First-principles data

| compound | case | theory | remark | result |
|---|---|---|---|---|
| bimolecular gas-phase abstraction step H + IrH(PF3)4 → Ir(PF3)4 + H2 | - | ωB97M-V//ωB97X-D3(BJ) | this method missed its lab check on transition metals' reaction enthalpies; strong spin-orbit coupling is left out | enthalpy of reaction at 298 K -79.5 kJ mol⁻¹; reaction Gibbs free energy (T = 100 °C, p = 1 bar) -87.7 kJ mol⁻¹; reaction Gibbs free energy (T = 200 °C, p = 1 bar) -89.8 kJ mol⁻¹; reaction Gibbs free energy (T = 300 °C, p = 1 bar) -91.9 kJ mol⁻¹; reaction Gibbs free energy (T = 400 °C, p = 1 bar) -93.8 kJ mol⁻¹ |
| gas-phase ligand exchange between MoH3Cl and AlH3 to form MoH4 and AlH2Cl | - | r2SCAN-D4//ωB97X-D3(BJ) | not checked against measurements | enthalpy of reaction at 298 K -5.3 kJ mol⁻¹ |
| the gas-phase protolysis SiH3Br + H2 → SiH4 + HBr | - | r2SCAN-D4//ωB97X-D3(BJ) | - | enthalpy of reaction at 298 K 75.6 kJ mol⁻¹ |
| gas-phase ligand exchange between Ga(CH3)3 and BBr3 to form Ga(CH3)2Br and BBr2CH3 | - | PBE0-D3(BJ)//ωB97X-D3(BJ) | not checked against measurements | enthalpy of reaction at 298 K -113.3 kJ mol⁻¹ |
| the gas-phase oxidative addition RhCl(CO) + PH3 → RhH(PH2)Cl(CO) | - | PBE0-D3(BJ)//ωB97X-D3(BJ) | the same calculation in ωB97M-V missed its lab check on transition metals' reaction enthalpies | enthalpy of reaction at 298 K -144.6 kJ mol⁻¹ |
| AlF3 + Si2Cl6 → Al(SiCl3)F2 + SiCl3F (silylation, gas phase) | - | r2SCAN-D4//ωB97X-D3(BJ) | not checked against measurements | enthalpy of reaction at 298 K 28.3 kJ mol⁻¹ |
| bimolecular gas-phase insertion step SiF2 + IrH(CO)4 → Ir(SiHF2)(CO)4 | - | ωB97M-V//ωB97X-D3(BJ) | this method missed its lab check on transition metals' reaction enthalpies | enthalpy of reaction at 298 K -167.7 kJ mol⁻¹; reaction Gibbs free energy (T = 100 °C, p = 1 bar) -105.4 kJ mol⁻¹; reaction Gibbs free energy (T = 200 °C, p = 1 bar) -87.9 kJ mol⁻¹; reaction Gibbs free energy (T = 300 °C, p = 1 bar) -70.4 kJ mol⁻¹; reaction Gibbs free energy (T = 400 °C, p = 1 bar) -53.0 kJ mol⁻¹ |
| gas-phase protolysis ScCp2Cl + HI → ScCpClI + CpH | - | r2SCAN-D4//ωB97X-D3(BJ) | the same calculation in ωB97M-V missed its lab check on transition metals' reaction enthalpies | enthalpy of reaction at 298 K 6.8 kJ mol⁻¹ |
| gas-phase abstraction Rh(EtCp)(chd) + Br → Rh(cyclo[C(CH2CH2)CHCHCHCH])(chd) + HBr | chd: 1,3-cyclohexadiene | ωB97M-V//ωB97X-D3(BJ) | this method missed its lab check on transition metals' reaction enthalpies | enthalpy of reaction at 298 K 63.6 kJ mol⁻¹; reaction Gibbs free energy (T = 100 °C, p = 1 bar) 51.8 kJ mol⁻¹; reaction Gibbs free energy (T = 200 °C, p = 1 bar) 48.2 kJ mol⁻¹; reaction Gibbs free energy (T = 300 °C, p = 1 bar) 44.4 kJ mol⁻¹; reaction Gibbs free energy (T = 400 °C, p = 1 bar) 40.5 kJ mol⁻¹ |
| gas-phase proton-transfer reaction MoHCl3 + H2 → MoH2Cl2 + HCl | - | CCSD(T)//ωB97X-D3(BJ) | the same calculation in ωB97M-V missed its lab check on transition metals' reaction enthalpies | enthalpy of reaction at 298 K 133.4 kJ mol⁻¹ |
| gas-phase proton-transfer reaction WCl2F3 + HF → WClF4 + HCl | - | CCSD(T)//ωB97X-D3(BJ) | the same calculation in ωB97M-V missed its lab check on transition metals' reaction enthalpies; strong spin-orbit coupling is left out | enthalpy of reaction at 298 K -3.9 kJ mol⁻¹ |
| metathesis reaction YCl3(g) + SiH3N(CH3)2(g) → Y(N(CH3)2)Cl2(g) + SiH3Cl(g) | - | PW6B95-D3(BJ)//ωB97X-D3(BJ) | not checked against measurements | enthalpy of reaction at 298 K 64.1 kJ mol⁻¹ |
| gas-phase oxidative addition Ir(hfac)(CO) + HI → IrH(hfac)I(CO), hfac = 1,1,1,5,5,5-hexafluoropentane-2,4-dionate | hfac: hexafluoroacetylacetonate | PBE0-D3(BJ)//ωB97X-D3(BJ) | the same calculation in ωB97M-V missed its lab check on transition metals' reaction enthalpies | enthalpy of reaction at 298 K -237.1 kJ mol⁻¹ |
| MoOF4 + SiHCl3 → MoO(SiCl3)F3 + HF (silylation, gas phase) | - | PBE0-D3(BJ)//ωB97X-D3(BJ) | not checked against measurements | enthalpy of reaction at 298 K 88.1 kJ mol⁻¹ |
| homogeneous gas reaction in which W(CO)5 oxidatively adds HBr to afford WHBr(CO)5 | - | CCSD(T)//ωB97X-D3(BJ) | the same calculation in ωB97M-V missed its lab check on transition metals' reaction enthalpies; the path may end in a higher isomer of the product | enthalpy of reaction at 298 K -131.9 kJ mol⁻¹ |
| gas-phase proton-transfer reaction WBr5 + H2O2 → W(OOH)Br4 + HBr | - | PW6B95-D3(BJ)//ωB97X-D3(BJ) | the same calculation in ωB97M-V missed its lab check on transition metals' reaction enthalpies; strong spin-orbit coupling is left out | enthalpy of reaction at 298 K -15.8 kJ mol⁻¹ |
| the gas-phase ligand exchange SiBr4 + TiCl4 → SiBr3Cl + TiBrCl3 | - | CCSD(T)//ωB97X-D3(BJ) | not checked against measurements | enthalpy of reaction at 298 K -8.0 kJ mol⁻¹ |
| gas-phase reaction CH2CNCCH → CHCNC + CH2 | - | r2SCAN-D4//PBE0-D3(BJ) | not checked against measurements | reaction enthalpy at 298 K 400.2 kJ mol⁻¹ |
| gas-phase proton-transfer reaction Pt(CH2CHCH2)2 + HI → Pt(CH2CHCH2)I + CH3CHCH2 | - | PW6B95-D3(BJ)//ωB97X-D3(BJ) | the same calculation in ωB97M-V missed its lab check on transition metals' reaction enthalpies | enthalpy of reaction at 298 K -59.9 kJ mol⁻¹ |
| the gas-phase silylation PtCl2(CO)2 + Si2Cl6 → Pt(SiCl3)Cl(CO)2 + SiCl4 | - | CCSD(T)//ωB97X-D3(BJ) | not checked against measurements | enthalpy of reaction at 298 K -126.1 kJ mol⁻¹ |
| gas-phase proton-transfer reaction Ta(CH3O)3(OH)2 + H2O → Ta(CH3O)2(OH)3 + CH3OH | - | r2SCAN-D4//ωB97X-D3(BJ) | the same calculation in ωB97M-V missed its lab check on transition metals' reaction enthalpies | enthalpy of reaction at 298 K 9.0 kJ mol⁻¹ |
| gas-phase oxygen transfer Ir(acac)(cod) + N2O → IrO(acac)(cod) + N2 | acac: acetylacetonate, cod: 1,5-cyclooctadiene | ωB97M-V//ωB97X-D3(BJ) | this method missed its lab check on transition metals' reaction enthalpies; strong spin-orbit coupling is left out | enthalpy of reaction at 298 K -37.3 kJ mol⁻¹; reaction Gibbs free energy (T = 100 °C, p = 1 bar) -48.8 kJ mol⁻¹; reaction Gibbs free energy (T = 200 °C, p = 1 bar) -51.5 kJ mol⁻¹; reaction Gibbs free energy (T = 300 °C, p = 1 bar) -54.4 kJ mol⁻¹; reaction Gibbs free energy (T = 400 °C, p = 1 bar) -57.2 kJ mol⁻¹ |
| gas-phase proton-transfer reaction WH3Cl3 + H2 → WH4Cl2 + HCl | - | CCSD(T)//ωB97X-D3(BJ) | the same calculation in ωB97M-V missed its lab check on transition metals' reaction enthalpies | enthalpy of reaction at 298 K 94.6 kJ mol⁻¹ |
| bimolecular gas-phase insertion step SiH2 + RuCl4 → Ru(SiH2Cl)Cl3 | - | PBE0-D3(BJ)//ωB97X-D3(BJ) | the same calculation in ωB97M-V missed its lab check on transition metals' reaction enthalpies; a ground state's spin is unsure | enthalpy of reaction at 298 K -384.5 kJ mol⁻¹ |